Simulation summary

the intermediate in the aqueous oxidation of the Si-H bond of Si-H on the dimer of a nine-atom cage cut from Si(100) and capped with H (a cluster model of silicon) by H2O2 with F⁻ (3 further explicit waters, etchant at 1 mol/L, its parts already together, multistep oxidation; at this point: adduct) was studied in ωB97M-V/SMD//B3LYP-D4, where its Wiberg bond index of the Si–H bond to the leaving group equals 0.89, its IAO charge on the central Si atom equals 0.39 e, its net atomic charge of the leaving H from IAO population analysis equals -0.15 e and its Si-O Wiberg bond order (new bond) equals 0.36.

the first intermediate in the aqueous cleavage of the Si-H bond of SiH2(OH)-H by F⁻ (3 further explicit waters, etchant at 1 mol/L, associative path; at this point: adduct) was studied in ωB97M-V/SMD//B3LYP-D4, where its Wiberg bond index of the Si–H bond to the leaving group equals 0.89, its IAO charge on the central Si atom equals 1.07 e, its net atomic charge of the leaving H from IAO population analysis equals -0.23 e and its Si-F Wiberg bond order (new bond) equals 0.41.

the second transition state in the aqueous cleavage of the Si-H bond of SiH(OH)2-H by F⁻ (3 further explicit waters, etchant at 1 mol/L, associative path; at this point: Si-H breaks) was studied in ωB97M-V/SMD//B3LYP-D4, where its Wiberg bond index of the Si–H bond to the leaving group equals 0.18, its IAO charge on the central Si atom equals 1.66 e and its net atomic charge of the leaving H from IAO population analysis equals -0.51 e.

the first transition state in the aqueous oxidation of the Si-H bond of SiH(SiH3)2-H (a cluster model of silicon) by HO2⁻ (6 further explicit waters, etchant at 1 mol/L, multistep oxidation; at this point: Si-O forms) was studied in ωB97M-V/SMD//B3LYP-D4, where its Wiberg bond index of the Si–H bond to the leaving group equals 0.94, its IAO charge on the central Si atom equals 0.28 e, its net atomic charge of the leaving H from IAO population analysis equals -0.14 e and its forming-bond Si–O Wiberg index equals 0.15.